Computed values

bixbyite In2O3, nearest-neighbor Mo_In–C_O pair, in its lowest form at each charge / DD-r2SCAN (remark: not checked against measurements) / relaxation volume of the defect with charge +1, electron chemical potential at the VBM: -1.5 Å^3 / Ω_rel for q = +1 with EF at the conduction-band minimum: 4.2 Å^3 / minimum dE_f/dε over defect orientations for biaxial tensile strain in the (001) plane, q = +1, EF at the VBM: 14 meV/% / upper bound over defect orientations of the formation energy change per unit tensile biaxial strain in the (001) plane, charge +1, Fermi level at VBM: 22 meV/% / minimum ∂E_form/∂ε over orientations, uniaxial tension along [110] with lateral relaxation, charge state +1, Fermi level at Ev: -19 meV/% / formation energy change per unit tensile strain under [110] uniaxial stress, highest value over orientations, q = +1, EF at the valence band maximum: 29 meV/%
WC (space group P-6m2), Cl_i defect, another low site, Cl takes a site of C and pushes that atom out, Cl next to 6 W and 9 C, host C displaced off the lattice sites, 0.05 Å from the nearest ideal C site / r2SCAN / minimum Cl-W distance: 2.33 Å / minimum Cl-C distance: 2.86 Å
a bilayer of GaSe-type In2SSe (Se-In-In-S from the bottom) on GaSe-type In2SSe (S-In-In-Se from the bottom) in AbbA CbbC stacking, sites lettered from the bottom, anions in capitals / HSE06-D3(BJ) on r2SCAN+rVV10 geometries (remark: not checked against measurements; sensitive to the layer spacing, which this method didn't relax) / energy vs. the AbbA BaaB stacking: -3.75 meV per unit cell
rock-salt MgO, Au_Mg defect, charge +2, spin 1/2, about D4h symmetry, nucleus: Mg with 6 O at 2.04 to 2.11 Å, 4.29 Å from the atom with the most spin, mean of 2 alike / r2SCAN on HSE06 geometries / CQ(²⁵Mg): -0.83 MHz / local spin population from Voronoi analysis: 0.011 electrons
amorphous Ga-Zn-O with Ga:Zn = 1:2, Ga atom (bonded to 4 O; 3.06 Å from the defect) at an O vacancy (charge +2; the missing O was bonded to 3 Zn; nearest metals Zn at 1.8 Å, Zn at 1.9 Å, Ga at 3.0 Å, Ga at 3.1 Å and Ga at 3.2 Å) / LAK on r2SCAN geometries (remark: such values missed their lab check; a learned potential made the glass; includes a lasting rearrangement of the glass) / ⁷¹Ga C_Q: 11.4 MHz
loss of one H atom from adsorbed H2O to the Ir(111) surface, leaving OH* and H*, at a chlorine precoverage of 7.8 atoms per nm², 1.03 nm² cell / r2SCAN+rVV10//rev-vdW-DF2 (remark: the same calculation in rev-vdW-DF2 missed its lab check on clean surfaces' barriers; the layer rearranges into a higher form than its reference, and a lower one may exist; the search may have missed a lower arrangement of the layer) / forward barrier Ea,fwd, referenced to the adsorbed reactant: 1.66 eV / activation energy of the reverse reaction from the separately adsorbed products: 0.36 eV / ETS relative to the gas-phase reactant: 0.61 eV / transition-state energy relative to that on the clean surface, both referenced to the gas phase: 0.45 eV
4H-SiC, Re_Si defect, 4H polytype, charge 0, spin 1/2, on the hexagonal site of Si, about Cs symmetry, nucleus: Si with 4 C at 1.88 to 1.90 Å, 3.12 Å from the atom with the most spin, mean of 2 alike / r2SCAN on HSE06 geometries (remark: a mean over unlike nuclei or directions) / local spin population from Voronoi analysis: 0.006 electrons
α-Al2O3 (space group R-3c), nearest-neighbor Si_Al–Mg_Al pair, charge -1, spin 1/2, about C1 symmetry, nucleus: O with 3 Al at 1.79 to 1.92 Å, 2.32 Å from the atom with the most spin / HSE06 (remark: this charge is never the stable one) / ¹⁷O principal hyperfine coupling constant (smallest in magnitude): -79.9 MHz / principal component of A(¹⁷O) with the second-largest magnitude: -80.0 MHz / ¹⁷O principal hyperfine coupling constant (largest in magnitude): -113 MHz / core-polarisation term of the isotropic ¹⁷O HFCC: 7.62 MHz
the reaction SiH4* + Cl* → SiH3* + HCl* on Ru/Si-terminated CsCl-type RuSi(110) precovered with 7.2 Cl per nm², 0.97 nm² cell / optB88-vdW//rev-vdW-DF2 (remark: the same calculation in rev-vdW-DF2 missed its lab check on clean surfaces' barriers; the surface itself rearranges; the layer rearranges into a higher form than its reference, and a lower one may exist; it binds differently on the clean surface; the clean surface's value is doubtful) / transition-state energy relative to that on the clean surface, both referenced to the gas phase: 0.98 eV
SiO2 (amorphous) on Ga2O3(-201) (β phase), Ga atom (bonded to 4 O at 1.78 to 2.08 Å; 4.5 Å from the defect's centre; 1.2 Å into the β-Ga2O3 from the interface) at interstitial H (charge +1; 0.3 Å into the β-Ga2O3 from the interface) in a stack / r2SCAN ΔSCF on HSE06 geometries (remark: atoms' shifts narrowly missed their lab check; one small model of the interface; a lower structure may be missing) / Ga 2p binding-energy shift (ΔEB) with respect to the average line in the β-Ga2O3 without the defect: 0.82 eV
arsenic vacancy near the interface between Al2O3 and In-terminated InAs(001), 8.2 Å into the InAs from interface 2, the lower cation-terminated (001) face of InAs against Al2O3, at a site bonded to 4 In / TASK (remark: one site in one model; the same calculation in HSE06 missed its lab check) / defect effective U parameter centered on charge state +2: -0.66 eV / defect effective U parameter centered on charge state +1: 1.29 eV / defect effective U parameter centered on charge state 0: -0.31 eV
amorphous In-Ga-O with In:Ga = 1:2, H atom (neighbours Ga at 1.58 Å (which has 3 O), Ga at 1.89 Å (4 O), In at 2.42 Å (4 O); nearest O at 2.51 and 2.63 Å) at an O vacancy holding one H (charge 0; as H on metal; the missing O was bonded to 1 In and 3 Ga; nearest metals Ga at 1.4 Å, Ga at 2.2 Å, In at 2.3 Å, Ga at 2.7 Å and Ga at 3.3 Å) / r2SCAN (remark: a learned potential made the glass; it may ionize in a larger cell; this form is never the stable one in HSE06) / s-orbital spin population in the atom's PAW sphere: 0.003 electrons